DFT results

We ran LDA on Si-doped t-ZrO2 (P42/nmc, 6.25% Si on cation sites) (epitaxially strained to the (111) plane of the polar phase at 0% biaxial strain, in its own lowest-energy orientation, single Zr30Si2O64 SQS) (remark: not checked against measurements) and found that its mean electronic dielectric constant is 5.44.
When the gas-phase reaction C2F5Br⁻ → CF2Br + CF3⁻ (parent molecule: bromopentafluoroethane) is calculated with ωB97M-V//ωB97X-D3(BJ) (remark: not checked against measurements), the 0 K dissociation energy is 3.17 eV.
When the reaction C6H6N* + H* → aniline at a full inhibitor layer of aniline (bound by aniline + OH* → C6H6N* + H2O; 4.3 per nm²) on OH-terminated amorphous InGaZnO4 (6.9 OH nm⁻²) (surface cell area 1.16 nm²) is calculated with transition-state theory on r2SCAN+rVV10 (remark: this method missed its lab check on layers' densities and losses; one patch of a glass that a learned potential made; the loss may only thin the layer; the slab has a lower form), the log10 of the net rate per site in s⁻¹ at 150 °C, ignoring competing reactions is -3.4, the log10 of the net rate per site in s⁻¹ at 250 °C, ignoring competing reactions is -0.2, the log10 of the net rate per site in s⁻¹ at 350 °C, ignoring competing reactions is 2.0 and the log10 of the net rate per site in s⁻¹ at 450 °C, ignoring competing reactions is 3.6.
We ran transition-state theory on rev-vdW-DF2//r2SCAN+rVV10 on HfCl4 adsorbed on a full inhibitor layer of trimethylamine (bound by NMe3 → C3H8N* + ½ H2; 3.4 per nm²), less one molecule per cell, on clean tungsten (110) surface (surface cell area 1.48 nm²) (remark: not checked against measurements; with estimated vibrations) and found that its Arrhenius desorption activation energy of the intact molecule at 250 °C is 0.37 eV, its log10(k_des/s⁻¹) for molecular desorption at 150 °C is 12.1 and its log10(k_des/s⁻¹) for molecular desorption at 250 °C is 12.9.
When the reaction O-H* + Hf(OiPr)4 → O-Hf(OiPr)3* + iPrOH (Hf(OiPr)4 = tetraisopropoxohafnium) at a full inhibitor layer of bis(dimethylamino)dimethylsilane (bound by SiMe2(NMe2)2 + H* → SiC4H12N* + C2H7N; 2.1 per nm²), less one molecule per cell, on amorphous SiO2 with 4.1 OH per nm² (1.45 nm² cell, gas at 10 Pa) is calculated with transition-state theory on rev-vdW-DF2//r2SCAN+rVV10 (remark: not checked against measurements; an unconfirmed saddle; crowded by its periodic images; one patch of a glass that a learned potential made; the reference layer relaxed to a lower form; the slab has a lower form; with estimated vibrations), the Arrhenius activation energy of the reaction from the adsorbed state at 250 °C is 0.25 eV and the decadic logarithm of the rate coefficient in s⁻¹ for reaction out of the adsorbed state at 250 °C is 9.1.
When bis(cyclopentadienyl)dimethylhafnium adsorbed on a full inhibitor layer of acetylacetone (enol) (bound by Hacac + OH* → C5H7O2* + H2O; 3.3 per nm²), less one molecule per cell, on OH-terminated amorphous HfO2 (6.7 OH nm⁻²) (surface cell area 1.19 nm²) is calculated with r2SCAN+rVV10 (remark: not checked against measurements; one patch of a glass that a learned potential made), the molecular adsorption energy (negative if bound) is -0.62 eV.
We ran r²SCAN on P on C's site next to a vacancy of C in 4H-SiC [P63mc] (in its lowest form at each charge) (remark: not checked against measurements) and found that its defect relaxation volume in charge state +2 at E_F = E_VBM is 10.5 Å³, its relaxation volume ΔV_rel of the +2 charge state, Fermi energy at the conduction band edge is 11.2 Å³, its formation energy shift per percent of tensile biaxial (001) strain, q = +2, at E_F = E_V is -286 meV/%, its dE_f/dε for uniaxial stress ∥ [100] (ε > 0 in tension, q = +2, E_F = E_VBM, min. over orientations) is -176 meV/% and its max ∂E_form/∂ε for [100] uniaxial stress, tension positive, maximum taken over orientations, charge state q = +2, ε_F = VBM is -21 meV/%.
When interstitial Pt in bixbyite In2O3 [Ia-3] is calculated with r²SCAN, the closest platinum–oxygen distance, charge state +4 is 2.06 Å, the closest platinum–oxygen distance, charge state +3 is 2.08 Å and the closest platinum–oxygen distance, charge state +2 is 1.98 Å.
We ran r2SCAN with semicore states on an O atom (bonded to 4 In at 2.13 to 2.39 Å) in amorphous 10:1:1 indium-gallium-zinc oxide (pristine, quenched model 4) (remark: such values missed their lab check; a learned potential made the glass) and found that its ¹⁷O quadrupolar coupling constant C_Q is 1.11 MHz.
When a Pbcn ZrO2 (111) slab in vacuum (4 cation layers) (hkl relative to a 5.0 Å × 5.6 Å × 5.2 Å cell, unpassivated) is calculated with r2SCAN+rVV10 (remark: not checked against measurements; the Pbcn crystal isn't quite a minimum; it may have no barrier to the lower form; only metastable; the k-mesh can miss a band edge), the ionization energy averaged over both surfaces is 7.05 eV, the mean electron affinity of the two faces is 2.62 eV and the computed band gap (counting any surface states) is 4.4 eV.
We ran r²SCAN on the titanium interstitial in YAl3N4 [Cm] (alloy with an ordered atomic arrangement) (remark: this charge state isn't settled) and found that its closest titanium–nitrogen distance, charge state +4 is 1.89 Å, its closest titanium–nitrogen distance, charge state +3 is 1.91 Å, its closest titanium–nitrogen distance, charge state +1 is 2.13 Å, its closest titanium–nitrogen distance, charge state 0 is 2.14 Å and its closest titanium–nitrogen distance, charge state -1 is 2.12 Å.
We ran r²SCAN on an O atom (bonded to 2 In and 1 Ga; to 2 In, 1 Ga and 1 Zn without the defect; 3.91 Å from the defect) at interstitial H (charge +1; as a hydroxyl; nearest metals Zn at 2.4 Å, In at 2.6 Å, Zn at 2.6 Å, Ga at 2.7 Å and In at 2.8 Å) in amorphous 2:1:1 indium-gallium-zinc oxide (remark: not checked against measurements; a learned potential made the glass; includes a lasting rearrangement of the glass; without the cell's charged background, about 0.2 eV higher per unit of positive charge; with the core hole its sign may differ) and found that its initial-state chemical shift of the O 1s binding energy from its mean in the defect-free film is -0.16 eV and its defect-induced initial-state shift in the O 1s binding energy of the same atom is -0.20 eV.